DFT results

Q: What does rev-vdW-DF2 give for a single Ru adatom on Ru(10-15) with O preadsorbed at 11.8 × 10¹⁴ atoms/cm² (lateral cell area: 1.35 nm²) (remark: the layer rearranges into a higher form than its reference, and a lower one may exist; the search may have missed a lower arrangement of the layer)?
A: The nearest-neighbor distance from adsorbate Ru to surface Ru is 2.52 Å.

Q: What does rev-vdW-DF2 give for Ru(acac)3 adsorbed on Al-terminated RuAl(100) precovered with 22.3 Ru per nm² (1.61 nm² cell, acac: acetylacetonate) (remark: the search may have missed a lower arrangement of the layer)?
A: The nearest-neighbor distance from adsorbate Ru to surface Ru is 2.61 Å, the nearest surface Ru distance from adsorbate C is 2.12 Å, the nearest surface Ru distance from adsorbate O is 1.96 Å, the longest carbon-carbon bond length in the adsorbate is 1.52 Å, the r_max(Ru–O), adsorbate-internal bonds is 2.13 Å and the r_max(C–O), adsorbate-internal bonds is 1.40 Å.